[DFT-r2SCAN] RbCd4S4Br (P3m1): volume = 27.6 Å³/atom
[DFT-r2SCAN] BiCo2Te (P-6m2): volume = 19.4 Å³/atom